DFT results

We ran AM05 on the ZnNiCaSr (11-20) surface [R3m, No. 160] (4.2 Å film) and found that its density of states within about 0.2 eV of the Fermi level is 0.417 states/eV per atom.